Calculated properties

When Rh2UO6 (P42/mnm) (temperature: 300, mass of: O, mass: 64.0) is calculated with Boltzmann equation in the hybrid HSE06, with O's mass set to 64, the HSE06 Boltzmann-transport mean phonon thermal conductivity at room temperature with mass substitution on one element is 18.66 W/(m K), the lattice thermal conductivity along the most conductive direction at room temperature from the Boltzmann transport equation (HSE06, atomic mass of one element changed) is 22.35 W/(m K), the smallest eigenvalue of κ_lat (HSE06, phonon BTE, T = 300 K, one element's mass altered) is 16.82 W/(m K), the lattice thermal conductivity anisotropy ratio κ_max/κ_min at room temperature (BTE, HSE06, one element's mass changed) is 1.33, the HSE06-BTE mean phonon thermal conductivity κ_ph at room temperature with no isotope disorder and the mass of one element substituted is 18.79 W/(m K) and the phonon ⟨Γ/ω⟩ at room temperature (HSE06, BTE, modified mass for one element) is 0.59 %.
We ran Boltzmann equation in the hybrid HSE06, with In's mass set to 300 on trigonal InTiZrN (#164) (temperature: 300, mass of: In, mass: 300.0) (remark: without scattering by electrons; metallic, and in good metals electrons carry most of the heat; the lattice part leaves out scattering by electrons, so may be too high) and found that its HSE06 Boltzmann-transport mean phonon thermal conductivity at room temperature with mass substitution on one element is 14.32 W/(m K), its lattice thermal conductivity along the most conductive direction at room temperature from the Boltzmann transport equation (HSE06, atomic mass of one element changed) is 17.35 W/(m K), its smallest eigenvalue of κ_lat (HSE06, phonon BTE, T = 300 K, one element's mass altered) is 8.26 W/(m K), its lattice thermal conductivity anisotropy ratio κ_max/κ_min at room temperature (BTE, HSE06, one element's mass changed) is 2.10, its HSE06-BTE mean phonon thermal conductivity κ_ph at room temperature with no isotope disorder and the mass of one element substituted is 15.36 W/(m K) and its a-axis phonon thermal conductivity κ_ph at room temperature from HSE06 Boltzmann transport with one element's mass artificially changed is 17.35 W/(m K).
We ran Boltzmann equation in the hybrid HSE06, with Sn's mass set to 72.6 on tetragonal SnSiO4 (#82) (temperature: 300, mass of: Sn, mass: 72.6) and found that its HSE06 Boltzmann-transport mean phonon thermal conductivity at room temperature with mass substitution on one element is 2.86 W/(m K), its lattice thermal conductivity along the most conductive direction at room temperature from the Boltzmann transport equation (HSE06, atomic mass of one element changed) is 3.18 W/(m K), its smallest eigenvalue of κ_lat (HSE06, phonon BTE, T = 300 K, one element's mass altered) is 2.22 W/(m K), its lattice thermal conductivity anisotropy ratio κ_max/κ_min at room temperature (BTE, HSE06, one element's mass changed) is 1.43, its HSE06-BTE mean phonon thermal conductivity κ_ph at room temperature with no isotope disorder and the mass of one element substituted is 2.87 W/(m K) and its phonon ⟨Γ/ω⟩ at room temperature (HSE06, BTE, modified mass for one element) is 4.23 %.
When rhombohedral InYO3 (#148) (temperature: 300, mass of: Y, mass: 45.0) is calculated with Boltzmann equation in the hybrid HSE06, with Y's mass set to 45, the HSE06 Boltzmann-transport mean phonon thermal conductivity at room temperature with mass substitution on one element is 9.93 W/(m K), the lattice thermal conductivity along the most conductive direction at room temperature from the Boltzmann transport equation (HSE06, atomic mass of one element changed) is 10.20 W/(m K), the smallest eigenvalue of κ_lat (HSE06, phonon BTE, T = 300 K, one element's mass altered) is 9.37 W/(m K), the lattice thermal conductivity anisotropy ratio κ_max/κ_min at room temperature (BTE, HSE06, one element's mass changed) is 1.09, the HSE06-BTE mean phonon thermal conductivity κ_ph at room temperature with no isotope disorder and the mass of one element substituted is 9.93 W/(m K) and the phonon ⟨Γ/ω⟩ at room temperature (HSE06, BTE, modified mass for one element) is 2.00 %.
When cubic MgLu2Te4 (#227) (temperature: 300, mass of: Mg, mass: 112.0) is calculated with Boltzmann equation in the hybrid HSE06, with Mg's mass set to 112, the HSE06 Boltzmann-transport mean phonon thermal conductivity at room temperature with mass substitution on one element is 2.81 W/(m K), the lattice thermal conductivity along the most conductive direction at room temperature from the Boltzmann transport equation (HSE06, atomic mass of one element changed) is 2.81 W/(m K), the smallest eigenvalue of κ_lat (HSE06, phonon BTE, T = 300 K, one element's mass altered) is 2.81 W/(m K), the lattice thermal conductivity anisotropy ratio κ_max/κ_min at room temperature (BTE, HSE06, one element's mass changed) is 1.00, the HSE06-BTE mean phonon thermal conductivity κ_ph at room temperature with no isotope disorder and the mass of one element substituted is 2.83 W/(m K) and the phonon ⟨Γ/ω⟩ at room temperature (HSE06, BTE, modified mass for one element) is 1.45 %.
When cubic Ga8Os3Lu3Sb (#221) (temperature: 300, mass of: Lu, mass: 45.0) is calculated with Boltzmann equation in the hybrid HSE06, with Lu's mass set to 45 (remark: without scattering by electrons; metallic, and in good metals electrons carry most of the heat; the lattice part leaves out scattering by electrons, so may be too high), the HSE06 Boltzmann-transport mean phonon thermal conductivity at room temperature with mass substitution on one element is 3.43 W/(m K), the lattice thermal conductivity along the most conductive direction at room temperature from the Boltzmann transport equation (HSE06, atomic mass of one element changed) is 3.43 W/(m K), the smallest eigenvalue of κ_lat (HSE06, phonon BTE, T = 300 K, one element's mass altered) is 3.43 W/(m K), the lattice thermal conductivity anisotropy ratio κ_max/κ_min at room temperature (BTE, HSE06, one element's mass changed) is 1.00, the HSE06-BTE mean phonon thermal conductivity κ_ph at room temperature with no isotope disorder and the mass of one element substituted is 3.44 W/(m K) and the a-axis phonon thermal conductivity κ_ph at room temperature from HSE06 Boltzmann transport with one element's mass artificially changed is 3.43 W/(m K).
When tetragonal AlCuTe2 (#122) (temperature: 300, mass of: Al, mass: 69.7) is calculated with Boltzmann equation in the hybrid HSE06, with Al's mass set to 69.7, the HSE06 Boltzmann-transport mean phonon thermal conductivity at room temperature with mass substitution on one element is 9.18 W/(m K), the lattice thermal conductivity along the most conductive direction at room temperature from the Boltzmann transport equation (HSE06, atomic mass of one element changed) is 9.47 W/(m K), the smallest eigenvalue of κ_lat (HSE06, phonon BTE, T = 300 K, one element's mass altered) is 9.04 W/(m K), the lattice thermal conductivity anisotropy ratio κ_max/κ_min at room temperature (BTE, HSE06, one element's mass changed) is 1.05, the HSE06-BTE mean phonon thermal conductivity κ_ph at room temperature with no isotope disorder and the mass of one element substituted is 9.32 W/(m K) and the phonon ⟨Γ/ω⟩ at room temperature (HSE06, BTE, modified mass for one element) is 1.15 %.
When tetragonal Al3AgAs2Se2 (#115) (temperature: 300, grain: 20, mass of: Ag, mass: 63.5) is calculated with Boltzmann equation in the hybrid HSE06, with Ag's mass set to 63.5, the HSE06 Boltzmann-transport mean phonon thermal conductivity at room temperature with mass substitution on one element is 3.99 W/(m K), the lattice thermal conductivity along the most conductive direction at room temperature from the Boltzmann transport equation (HSE06, atomic mass of one element changed) is 5.00 W/(m K), the smallest eigenvalue of κ_lat (HSE06, phonon BTE, T = 300 K, one element's mass altered) is 1.96 W/(m K), the lattice thermal conductivity anisotropy ratio κ_max/κ_min at room temperature (BTE, HSE06, one element's mass changed) is 2.54, the HSE06-BTE mean phonon thermal conductivity κ_ph at room temperature with no isotope disorder and the mass of one element substituted is 4.01 W/(m K) and the phonon ⟨Γ/ω⟩ at room temperature (HSE06, BTE, modified mass for one element) is 2.32 %.